DFT results

RPBE gives the (100) surface of Cd2SeS in Pmn21 (4.3 Å film) a conduction band minimum below the vacuum level of 3.7 eV.

PBEsol+D3(BJ) predicts that a sheet of InBiSb4Te9 in Cm (1 layer) (remark: doubtful) has a conduction band minimum below the vacuum level of 4.4 eV.

DFT-PBEsol gives an ordered Sc0.6In0.2Al0.2N(110) slab in I4mm (6.7 Å film) a conduction band minimum below the vacuum level of 2.9 eV.

DFT-PBEsol predicts that the (10-11) surface of ilmenite CdTiO3 in R-3 (13.0 Å film) has a conduction band minimum below the vacuum level of 3.5 eV.

DFT-PBEsol predicts that the (10-10) surface of SiGe in P63mc (6.8 Å film, hydrogen-capped) has a conduction band minimum below the vacuum level of 3.6 eV.

rSCAN predicts that a sheet of InI has a conduction band minimum below the vacuum level of 2.7 eV.

DFT-r2SCAN predicts that an ordered Ge0.25Si0.75(11-20) slab in R3m (15.5 Å film, hydrogen-capped) has a conduction band minimum below the vacuum level of 3.6 eV.

revPBE+D3(BJ) gives a wurtzite GaAs(10-10) slab in P6_3mc (13.7 Å film) a conduction band minimum below the vacuum level of 3.7 eV. Experimentally, GaAs (F-43m) has an electron affinity of 4.07 eV (p-type).

DFT-HSE06 gives the (100) surface of Sr2HfSnO6 in I4/m (5.8 Å film) a conduction band minimum below the vacuum level of 2.0 eV.

HSE06@PBE predicts that a sheet of ordered Sn0.5Ge0.5Sb2Te4 in C2/m (1 layer) has a conduction band minimum below the vacuum level of 4.0 eV.

HSE06@PBE gives a sheet of PbMgO2 in P4mm (1 layer) (remark: doubtful) a conduction band minimum below the vacuum level of 1.5 eV.

PBEsol+D3(BJ) predicts that a rocksalt ZnO(110) slab in Fm-3m (15.1 Å film) has a conduction band minimum below the vacuum level of 4.7 eV. In the lab, ZnO (wurtzite, P63mc) shows an electron affinity of 4.35 eV.

HSE06@PBE predicts that an ordered Ge0.5Si0.5O2(001) slab in C2 (12.7 Å film) has a conduction band minimum below the vacuum level of 4.8 eV.

DFT-PBEsol gives the (11-20) surface of InGaPSb in R3m (8.5 Å film) a conduction band minimum below the vacuum level of 4.0 eV.

DFT (LDA) gives an ordered Sc0.5Al0.5N(010) slab in Pna2_1 (6.8 Å film) a conduction band minimum below the vacuum level of 2.0 eV.

DFT-PBEsol gives a LuYO3(11-20) slab in P3m1 (5.4 Å film) a conduction band minimum below the vacuum level of 1.6 eV.